First-principles data

Q: What does DFT-PBE give for sodium gold sulfide (NaAuS) in Fddd, No. 70?
A: The volume is 23.6 Å3/atom.

Experimentally, SrI2 (Pbca) has a density of 4549 kg/m³ (298 K) and a cohesive energy of 3.23 eV per atom (heats of formation).
Task: estimate the r²SCAN+rVV10 result for strontium iodide in Pnma, No. 62.
Answer: crystal density 4.11 g/cm³, ΔE vs. competing phases 23 meV atom⁻¹ and E_coh per atom 3.54 eV atom⁻¹

Task: estimate the r²SCAN+U result for cesium chromium chloride (Cs3Cr2Cl9) in R3m, No. 160 (remark: the magnetic order is undecided).
Answer: maximum magnetic moment on an individual atom 2.70 Bohr magnetons, magnetisation μ_0M 0.00 T and energy of the lowest non-ferromagnetic order relative to the ferromagnetic state 0.0 meV per magnetic atom

Q: What does r²SCAN+rVV10 give for cesium aluminum titanium oxide (CsAlTi2O6) in C2/c, No. 15?
A: The ΔE vs. competing phases is 9 meV atom⁻¹.

Task: estimate the DFT-PBE result for intermetallic HfGa3 in Pm-3m, No. 221.
Answer: net magnetization 0.00 Bohr magnetons per atom

Q: What does r²SCAN+rVV10 give for Zr2I3Br in Cm?
A: The volume is 30.7 Å3/atom.

Task: estimate the DFT (r2SCAN) result for Pa2GeAsTe2 in P4_2/mmc, No. 131.
Answer: volume 25.4 Å3/atom

Task: estimate the hybrid DFT (HSE06) result for β-YF3-type lutetium fluoride.
Answer: calculated E_g (direct) 10.02 eV